1. TiNiZn (P-62m): DFT-r2SCAN free-carrier plasma energy without interband screening 2.99 eV, minimum unscreened ħω_p over polarizations 2.19 eV, position of the lowest plasmon resonance 14.60 eV, fraction of incident sunlight absorbed by an opaque specimen 41 %, T<sub>lum</sub> (film thickness 10 nm) 17 %, spectral width of the hyperbolic regime 0.00 eV